DFT results

| crystal | symmetry | method | 2p orbital population per O atom (occupied states) | centroid of the occupied O 2p PDOS (E<sub>VBM</sub> = 0) [eV] |
|---|---|---|---|---|
| orthorhombic Pu<sub>3</sub>HfO<sub>7</sub> | Cmcm, No. 63 | r2SCAN+U | 4.8 | -4.39 |